{"formula": "CsKLiInCl6", "sg": "P3m1", "xc": "HSE06", "remark": "doubtful: it includes the strain energy of another functional's geometry", "energy relative to the composition-weighted average of Cs2LiInCl6 and K2LiInCl6 in their P-3m1 forms [meV per atom]": 1.131}